At the PBE+U level, InNiF4 [Pbcn] shows a formation energy of -2.35 eV per atom.